Simulation summary

formula, symmetry, functional, G_VRH [GPa], VRH-averaged elastic modulus E [GPa], stiffness matrix element C11 [GPa], stiffness matrix element C12 [GPa], stiffness matrix element C13 [GPa], stiffness matrix element C33 [GPa]
BaGeP2, I-42d, MACE-MPA-0 (machine-learned potential), 19.66, 52.29, 106.2, 60.89, 31.66, 50.66
Cs2MgFeH6, P-3m1, r2SCAN, 13.30, 33.39, 36.55, 16.16, 0.21, 111.1